Crystal; Space group; Case; Theory; Remark; σ_ideal (uniaxial strain, first true-stress peak) [GPa]; Engineering strain at the peak of the tensile stress–strain curve [%]
cubic RuSi; #221; uniaxial strain ε_zz, z ⊥ (100), ε_xx = ε_yy = ε_xy = 0; PBEsol; "not checked against measurements; in r2SCAN an instability sets in before the peak"; 48.8; 42